First-principles data

At the HSE06 level, monoclinic CsSb4F13 (C2, No. 5) shows a calculated band gap of 6.07 eV.

At the r2SCAN level, monoclinic potassium sodium vanadium oxide (K2NaVO4) (P2_1/m, No. 11) (remark: without LO-TO splitting) shows a highest zone-center phonon frequency of 864 cm-1.

At the r²SCAN, of the electrons alone, at long wavelengths level, tetragonal Ga2TeS2 (I4_1md, No. 109) shows a birefringence of 0.076 and a refractive index of 2.454.

At the r2SCAN level, CsZn4Sb3 (R-3c) shows a net magnetic moment of 0.00 μB/atom.

According to r²SCAN+rVV10, rhombohedral scandium aluminum chloride (ScAlCl6) (R3, No. 146) has a formation energy of -2.17 eV/atom.

At the r2SCAN level, monoclinic Te2O5 (P2_1, No. 4) shows a formation energy of -1.00 eV/atom.

According to r²SCAN+rVV10, rhombohedral yttrium nickel gallium germanide (YNiGa4Ge2) (R-3m, No. 166) has a width of the hyperbolic range of photon energy of 0.00 eV, a chroma C* of 1, a lightness L* of 79, a redness a* of 0.00, a yellowness b* of 1 and a least plasma energy over polarisations of 2.98 eV.

According to r²SCAN+rVV10, orthorhombic rubidium lithium copper chloride (RbLiCu2Cl4) (I222, No. 23) has a net magnetic moment of 0.00 μB/atom.

According to r2SCAN, the (111) face of orthorhombic scandium nickel arsenide (Sc2NiAs) (Amm2, No. 38) (no spin) has a surface energy of 1.20 J/m2.

At the r2SCAN level, ScBe2P2 (P-3m1) shows a product of λ and the phonons' mean square energy in r2SCAN of 444 meV² and a logarithmic mean energy of the phonons that couple of 29.9 meV.

According to r2SCAN, tetragonal strontium gold silicide (SrAuSi3) (I4mm, No. 107) has a density of 6.31 g/cm³, an energy above competing phases of 77 meV/atom, a cohesive energy of 4.22 eV/atom and a states at Fermi level of 0.24 per eV per atom.

According to PBEsol, harmonic, tetragonal lanthanum ruthenium silicide (LaRuSi3) (I4mm, No. 107) has a lowest optical phonon at Γ (negative if imaginary) by PBEsol of 139 cm⁻¹, a highest phonon at Γ without the LO shift by PBEsol of 392 cm⁻¹, a lowest phonon among the waves that double the cell (negative if imaginary) by PBEsol of 94 cm⁻¹, a most imaginary phonon (negative, or 0 if there is none) by PBEsol of 0 cm⁻¹, a top of the phonon spectrum by PBEsol of 410 cm⁻¹ and a mean phonon frequency by PBEsol of 222 cm⁻¹.